We ran HSE06 on Ca4Cu4As2BiSb (space group Imm2) (remark: doubtful: the cell and its end members may not have kept one structure) and found that its E_mix (ref. Ca₂Cu₂AsSb and Ca₂Cu₂AsBi, both P6̄m2) is -0.336 meV per atom.